We ran r²SCAN+U on triclinic lithium cobalt iron oxide (Li$_{3}$Co$_{2}$Fe$_{2}$O$_{8}$) (space group P$\bar{1}$) and found that its mean electron effective mass is 17.00 m_e.
We ran r²SCAN on monoclinic NaCu$_{2}$(SeO$_{4}$)$_{2}$(OH)$_{2}$ (space group C2/m) and found that its mean electron effective mass is 4.50 m_e.